[ωB97M-V/SMD//B3LYP-D4] first transition state in the aqueous cleavage of the Si-O bond of Si(CH=CH2)(CH3)2-OSiH3 (a cluster model of a silylated oxide or low-k film) by OH⁻, 3 further explicit waters, etchant at 1 mol/L, associative path; at this point: Si-O forms: Si-O Wiberg bond order (bond to the leaving group) = 0.60, intrinsic atomic orbital charge on the central Si = 1.52 e, intrinsic atomic orbital charge on the leaving O = -1.03 e, Si-O Wiberg bond order (forming bond) = 0.16
[optB86b-vdW] SnSSe stacked AbC AcB on a ZrSe2 layer, its Se side down and S side up (Se-Sn-S), anion positions in capital letters, lowest plane first, strained to remove the lattice mismatch (remark: not checked against measurements): electrostatic potential step (vacuum above minus below) = -244.7 mV, interlayer shear mode of rigid layers = 17.0 cm-1, interlayer breathing mode of rigid layers = 31.8 cm-1
[HSE06 ΔSCF on r2SCAN geometries] a-Ga-Zn-O (cation ratio Ga:Zn = 1:5), Ga atom (neighbours O at 1.83, 1.83 and 1.85 Å; H at 1.61 Å; nearest metal Zn at 2.89 Å; 1.61 Å from the defect) at an O vacancy holding two H (charge +2; as one H on metal and a hydroxyl; the missing O was bonded to 1 Ga and 3 Zn; nearest metals Ga at 1.8 Å, Zn at 1.9 Å, Zn at 2.5 Å, Ga at 3.2 Å and Zn at 3.2 Å) (remark: not checked against measurements; a learned potential made the glass; without the cell's charged background, about 0.2 eV higher per unit of positive charge): core-level Ga 2p binding-energy shift (relative to its element's mean in the defect-free film) = 0.41 eV
[r2SCAN on r2SCAN+rVV10 geometries] amorphous Al2O3 surface with F at an areal density of 7.2 atoms/nm², C atom (bonded to 3 H and Pt; one of 3 alike) of intact adsorbed Pt(MeCp)Me3, surface coverage 0.90 nm⁻² (remark: one small patch, and a learned potential made the glass; the surface is metastable, as it has a lower form): Bader charge of C (ground state) = -0.14 e, Bader charge of C (with the core hole, counting its charge) = -1.05 e, adsorbate's gain of Bader electrons with the core hole (which overstates the charge transfer) = 0.07, range of the initial-state C 1s shifts over the like atoms (highest less lowest) = 0.29 eV
[ωB97M-V//r2SCAN+rVV10] BaF2(111), ligand transfer F* + AlCl(CH3)2 → CH3* + AlFCl(CH3), which hands CH3 to a top Ba atom (originally bonded to 7 F), 1.48 nm² cell (remark: r2SCAN+rVV10 missed its lab check on barriers; a higher saddle may lie on the way; a lower path may exist): activation barrier (from the adsorbed state) = 2.73 eV, transition-state energy (relative to the separated reactants) = 0.61 eV, reverse barrier (from the adsorbed products) = 1.81 eV, overall barrier (largest rise from any state to a later one, desorption included) = 3.27 eV
[DFT-r2SCAN] O-deficient site (V_O) with added H close to the a-Al2O3/a-SiO2 interface, 2.1 Å into the a-Al2O3 from interface 1 (remark: one site in one model; an unsure charge correction; a lower structure may be missing; not checked against measurements): passivation reaction energy (negative if exothermic) exchanging atoms with H2 molecules (Fermi level at mid-gap of amorphous Al2O3) = -0.33 eV
[optB88-vdW//rev-vdW-DF2] surface reaction RuF5* → RuF4* + F* on aluminum-terminated RuAl(100) precovered with 5.6 CH3/nm², surface cell area 1.07 nm² (remark: the same calculation in rev-vdW-DF2 missed its lab check on clean surfaces' barriers; the layer rearranges into a higher form than its reference, and a lower one may exist; any barrier to entering the layer is left out): energy of the transition state relative to the gas-phase reactant = -7.09 eV
[r2SCAN on r2SCAN+rVV10 geometries] free-standing wurtzite (P6_3mc) GaN(10-10) slab with 6 cation layers, 2x1 cell, bare film, Al-doped at 1 Ga sites, cell area 33 Å², dopants at the surface cation sites (remark: the same calculation in r2SCAN+rVV10 missed its lab check): segregation energy from the film's middle (negative if favorable) = -0.091 eV per Al
[r2SCAN+rVV10] H-covered Si(001)-2×1, strained by −3.0% in its plane, neutral In atom on Si's site, 2.22 nm² cell: change in the cell's outward dipole (with In in the top atomic layer, from the slab with In in the ninth atomic layer) = -0.12 e Å, change in the cell's outward dipole (with In in the second atomic layer, from the slab with In in the ninth atomic layer) = 0.03 e Å, change in the cell's outward dipole (with In in the third atomic layer (between the dimer rows), from the slab with In in the ninth atomic layer) = -0.07 e Å, change in the cell's outward dipole (with In in the third atomic layer (under a dimer row), from the slab with In in the ninth atomic layer) = -0.16 e Å, change in the cell's outward dipole (with In in the fourth atomic layer (between the dimer rows), from the slab with In in the ninth atomic layer) = 0.09 e Å, change in the cell's outward dipole (with In in the fourth atomic layer (under a dimer row), from the slab with In in the ninth atomic layer) = -0.01 e Å
[DFT (LDA)] Zn,O-codoped wurtzite Al0.67Sc0.33N with 2.08% of the cation sites occupied by Zn and 2.08% of the anion sites by O, unstressed, one Al31Sc16ZnN47O SQS, uniform polarity inversion across the flat-layer hexagonal state (remark: not checked against measurements): switching barrier = 47.2 meV per formula unit, energy of the reversed state relative to the start, with the dopants left in place = 7.0 meV per formula unit
[LAK on r2SCAN geometries] amorphous In-Ga-Zn oxide (In:Ga:Zn = 1:2:1), Ga atom (bonded to 4 O; 3.40 Å from the defect) at an O vacancy (charge +2; the missing O was bonded to 1 In and 3 Ga; nearest metals In at 2.0 Å, Ga at 2.3 Å, Ga at 2.3 Å, Ga at 2.6 Å and Ga at 3.4 Å) (remark: such values missed their lab check; a learned potential made the glass; includes a lasting rearrangement of the glass): quadrupole coupling C_Q of ⁷¹Ga = 9.2 MHz
[RPBE on r2SCAN geometries] MoN in #62, solute V atoms, rich limits from the elemental reference phases or the onset of spontaneous vacancy formation, neglecting secondary compound phases (remark: the same calculation in r2SCAN missed its lab check; the perfect host can distort, which makes this less sure; this route is in doubt): equilibrium activation energy of diffusion by Mo vacancies, from its most stable site (Mo-rich) = 2.81 eV, equilibrium activation energy of diffusion by Mo vacancies, from its most stable site (N-rich) = 2.37 eV
[PBEsol on HSE06 geometries] α-quartz SiO2 in P3221, Ga on Si's site next to S on O's site, charge +2, spin 1/2, about C1 symmetry, nucleus: O with 2 Si at 1.60 to 1.64 Å, 2.99 Å from the atom with the most spin: isotropic ¹⁷O hyperfine coupling a = -10.9 MHz, axial ¹⁷O hyperfine coupling b (A∥ = a + 2b) = -2.47 MHz, quadrupole coupling eQVzz/h of ¹⁷O = -5.37 MHz, net spin on the atom (in its Voronoi cell) = 0.017 electrons
[r2SCAN+rVV10] WF6 on the clean (11-20) surface of 4H-polytype SiC, not dissociated, surface concentration 0.93E14 cm-2 (remark: partly dissociated, with a bond stretched by over 18%; the gap nearly closes, so it's sensitive to the cell and method; at best metastable, as a reacted form is lower in r2SCAN+rVV10): deformation energy of the surface = 1.06 eV, deformation energy of the adsorbate = 5.57 eV, interaction energy of the deformed adsorbate and surface = -9.50 eV, nonlocal dispersion term of the adsorption energy = -0.45 eV
[PBEsol on r2SCAN geometries] NbSi2 in #180, Rh on the Si site (RhSi) (remark: not checked against measurements): solution energy (against bulk Rh and bulk Si) = 1.30 eV
[r2SCAN+rVV10//rev-vdW-DF2] reaction 1/2 [RhCl(CO)2]2(g) + 1/4 [AlH(CH3)2]2(g) → Rh(s) + 1/2 Al(CH3)Cl2(g) + 2 CO(g) + 1/2 CH4(g) (remark: this method missed its lab check, putting depositions too far uphill): electronic reaction energy = 0.50 eV